Computed values

PdGaO$_{2}$ [#166] by r2SCAN -> lattice constant a 2.928 Å, lattice constant c 18.22 Å, density 7.663 g/cm³, mean distance to the nearest neighbour 1.984 Å